Calculated properties

At the r2SCAN with the gap of HSE06, with independent particles level, Ag₃Pb₂Si₃P₆ [I4̄3m] shows a k (film, λ = 365 nm) of 2.69 and an optical constant n of the film at a wavelength of 365 nm of 3.93. According to Meep, on r2SCAN with the gap of HSE06, Cs₄MgZn₅Te₈ [I222] (remark: a lower bound) has a polarization extinction ratio (PER) of the wire grid at 248 nm of 66.1 dB. According to HSE06 hybrid DFT, LuTiTaO6 [P21/c] has a theoretical minimum vertical gap between the valence and conduction bands of 5.27 eV, a D_calc of 8.01 g/cm³ and an energy relative to competing phases of 3 meV atom⁻¹. At the r2SCAN+rVV10 level, Ba₂OSe [P3₁21] shows a magnetic moment of 0.0 Bohr magnetons per atom. According to r2SCAN meta-GGA, MgAu4Cd3 [Im-3m] has a magnetic moment of 0.0 Bohr magnetons per atom. According to r2SCAN meta-GGA, MgBeSi [P6₃/mmc] has a magnetic moment of 0.0 Bohr magnetons per atom. According to r2SCAN meta-GGA, ZnGa5O8 [F-43m] has a transparency bandwidth above the lowest plasmon energy of 4.08 eV, a width of the energy window where the principal components of Re ε differ in sign of 0.00 eV, a chroma C* of 31, a lightness L* of 20, an a* of 30 and a yellowness (b*) of -5. At the r2SCAN+U level, CuNi₄O₅ [Cmcm] shows a D_calc of 6.74 g/cm³ and an energy relative to competing phases of 19 meV atom⁻¹.